Simulation summary

Hf<sub>2</sub>FePtBi<sub>2</sub> (#122) was studied in DFT-r2SCAN, where its rms vibrational amplitude of hafnium along a single axis at T = 298 K equals 0.068 Å, its rms vibrational amplitude of iron along a single axis at T = 298 K equals 0.068 Å, its rms vibrational amplitude of platinum along a single axis at T = 298 K equals 0.067 Å and its rms vibrational amplitude of bismuth along a single axis at T = 298 K equals 0.068 Å.